When the neutral B vacancy in BP (P63/mmc, no. 194) (P-rich case, periodic cell with 48 atoms) is calculated with r2SCAN+rVV10, the E_f is 4.2 eV.
When the neutral Al vacancy in CsCl-type AlIr (Al-rich case, periodic cell with 32 atoms) is calculated with LAK (remark: doubtful: it includes the strain energy of another functional's geometry), the E_f is 1.6 eV.
When neutral antisite Si on the C sublattice (site 3 of 3) in SnSi4C5 (I-4m2, no. 119) (50-atom cell, chemical potentials of the pure elements) is calculated with GGA-PBE, the E_f is 2.9 eV.
We ran GGA-PBE on the neutral F vacancy (site 1 of 3) in InBF4 (Pnma, no. 62) (24-atom cell, chemical potentials of the pure elements) and found that its E_f is 5.8 eV.
When the neutral As vacancy in Ta5As4 (I4/m, no. 87) (As-rich case, periodic cell with 27 atoms) is calculated with GGA-PBE (remark: doubtful: it includes the strain energy of another functional's geometry), the E_f is 3.0 eV.
We ran r2SCAN meta-GGA on a neutral O vacancy in HfGeO4 (I41/a) (24-atom cell, from the pure elements) and found that its E_f is 4.4 eV.
When the neutral N vacancy (site 4 of 4) in MoWN2 (P3m1, no. 156) ((0001) biaxial strain ε = -2%, 32-atom cell, relative to the pure elements) is calculated with PW91 (remark: doubtful: it includes the strain energy of another functional's geometry), the E_f is 1.0 eV.
We ran GGA-PBEsol on a neutral Ge self-interstitial in Mo2SiGe3 (Pmc21, no. 26) (24-atom cell, chemical potentials of the pure elements) and found that its E_f is 5.5 eV.
When the neutral Zr vacancy in cubic Laves phase Mo2Zr (Zr-rich case, periodic cell with 24 atoms) is calculated with AM05 (remark: doubtful: it includes the strain energy of another functional's geometry), the E_f is 5.9 eV.
When the neutral In vacancy (site 5 of 6) in In3As2Sb (P1, no. 1) (24-atom cell, chemical potentials of the pure elements) is calculated with SevenNet-0+D3(BJ) (machine-learned potential), the E_f is 2.0 eV.
When a neutral Sb self-interstitial in ZrCdSb2 (P3m1, no. 156) (36-atom cell, chemical potentials of the pure elements) is calculated with TPSS (remark: doubtful: it includes the strain energy of another functional's geometry), the E_f is 0.4 eV.
We ran MS2 on neutral antisite Ti on the Pt sublattice in half-Heusler SnPtTi (F-43m, no. 216) (24-atom cell, chemical potentials of the pure elements) (remark: doubtful: it includes the strain energy of another functional's geometry) and found that its E_f is 4.4 eV.